Simulation summary

AsBi2La4N2 (C2/m) was studied in DFT (PBEsol), where its electronic density of states near the Fermi level (within about 0.4 eV) equals 0.340 states/eV per atom. Ga5PtSc3 (P-62m) was studied in r2SCAN+SOC, where its electronic density of states near the Fermi level (within about 0.4 eV) equals 0.239 states/eV per atom. Within HISS, a neutral Sn vacancy (11-fold site) in Mg2Pd3Sn2 (R3m) (28-atom cell) is found to have an electronic density of states near the Fermi level (within about 0.4 eV) of 0.255 states/eV per atom. Ag7Au3Zn (P3) was studied in hybrid DFT (HSE06) (remark: doubtful), where its electronic density of states near the Fermi level (within about 0.4 eV) equals 0.205 states/eV per atom. A neutral missing In atom (VIn) (site 3 of 3) in AlIn5 (Cmmm) (cell size N_atoms = 36) was studied in DFT (r2SCAN), where its electronic density of states near the Fermi level (within about 0.4 eV) equals 0.438 states/eV per atom. Ir2SnU2 (P4/mbm) was studied in DFT-LDA, where its electronic density of states near the Fermi level (within about 0.4 eV) equals 2.245 states/eV per atom, its spin polarisation near the Fermi level equals 36.86 % and its largest local magnetic moment (spin contribution) equals 0.749 Bohr magnetons. Within hybrid DFT (HSE06), CoGeIrSi3 (Cm) is found to have an electronic density of states near the Fermi level (within about 0.4 eV) of 0.253 states/eV per atom. Within hybrid DFT (HSE06), Ga replacing Sn (GaSn) (site 1 of 2) in CuPd12Sn3 (P4/mmm) (substitution level 1/6) is found to have an electronic density of states near the Fermi level (within about 0.4 eV) of 0.489 states/eV per atom. CuAl2-type BCr2 was studied in WC, where its electronic density of states near the Fermi level (within about 0.4 eV) equals 0.834 states/eV per atom. Within hybrid DFT (HSE06), Ca replacing Mg (CaMg) in Ga5Mg (R32) (25% Ca substitution) (remark: doubtful) is found to have an electronic density of states near the Fermi level (within about 0.4 eV) of 0.326 states/eV per atom. B replacing C (BC) (next to 6 Hf) in Al2C3Hf2Ti3 (R3m) (substitution level 1/12) was studied in DFT (r2SCAN), where its electronic density of states near the Fermi level (within about 0.4 eV) equals 0.321 states/eV per atom. Li replacing Ir (LiIr) in Al3Ir (P6_3/mmc) (25% Li substitution) was studied in MS2, where its electronic density of states near the Fermi level (within about 0.4 eV) equals 0.306 states/eV per atom. Sn replacing Ga (SnGa) in Ag3Ga2Sr (P6/mmm) (substitution level 1/12) was studied in r2SCAN+SOC, where its electronic density of states near the Fermi level (within about 0.4 eV) equals 0.431 states/eV per atom. Within DFT (PBEsol), Hg replacing Ag (HgAg) (next to 4 Ag and 8 Pd) in Ag3CuPd4 (C2/m) (substitution level 1/12) is found to have an electronic density of states near the Fermi level (within about 0.4 eV) of 0.625 states/eV per atom. Within DFT (PBEsol), CaCu2Ge2Y (P-3m1) is found to have an electronic density of states near the Fermi level (within about 0.4 eV) of 0.499 states/eV per atom. Zr substituting for Y (next to 12 Si) in Y2RhSi3 (P63/mmc) (1 in 8) was studied in DFT (r2SCAN), where its electronic density of states near the Fermi level (within about 0.4 eV) equals 0.284 states/eV per atom. As replacing P (AsP) in ordered SrPd2P0.5Sb1.5 (P-4m2) (substitution level 1/4) was studied in HSEsol, where its electronic density of states near the Fermi level (within about 0.4 eV) equals 0.386 states/eV per atom. Within DFT (PBEsol), a neutral Fe antisite on the Co site (FeCo) (next to 4 Fe, 5 Ni and 3 Pt) in Co2Fe3Ni4Pt3 (Pm) (cell size N_atoms = 24) is found to have an electronic density of states near the Fermi level (within about 0.4 eV) of 0.861 states/eV per atom, a spin polarisation near the Fermi level of -43.65 %, a net spin magnetization integrated over the cell of 31.92 Bohr magnetons and a largest local magnetic moment (spin contribution) of 2.915 Bohr magnetons. Si replacing C (SiC) (next to 1 Hf, 2 Nb and 3 Ta) in C5HfNb2Ta2 (C2/m) (substitution level 1/15) was studied in hybrid DFT (HSE06), where its electronic density of states near the Fermi level (within about 0.4 eV) equals 0.261 states/eV per atom. MgPt2Zr2 (P4/mbm) was studied in vdW-DF2, where its electronic density of states near the Fermi level (within about 0.4 eV) equals 0.659 states/eV per atom. MgLaCu2Si2 (C2/m) was studied in DFT-LDA, where its electronic density of states near the Fermi level (within about 0.4 eV) equals 0.364 states/eV per atom. BMgPdRh2 (P4/mmm) was studied in HSE03, where its electronic density of states near the Fermi level (within about 0.4 eV) equals 0.645 states/eV per atom. AsPtSb (P2_1/c) was studied in DFT (PBEsol), where its electronic density of states near the Fermi level (within about 0.4 eV) equals 0.215 states/eV per atom, its GH equals 60.66 GPa, its Young's modulus (Voigt–Reuss–Hill average) equals 157.2 GPa, its Poisson's ratio from the Hill-averaged bulk and shear moduli equals 0.296, its longitudinal sound velocity vl (polycrystalline) equals 4.489 km/s and its polycrystalline transverse sound velocity equals 2.418 km/s. ordered Hf2TiSi0.5Ge1.5 (Cm) was studied in rev-vdW-DF2, where its electronic density of states near the Fermi level (within about 0.4 eV) equals 0.644 states/eV per atom.